* Sn3 Te1 (space group P4/mmm): r2SCAN+rVV10 density 6.81 g/cm³, energy relative to competing phases 67 meV atom⁻¹, cohesive energy 3.30 eV per atom, N(EF) 0.37 per eV per atom
* Cr2 Mn3 O12 Sc4 (space group I41/amd): DFT-r2SCAN elastic shear modulus 68 GPa, Young modulus 178 GPa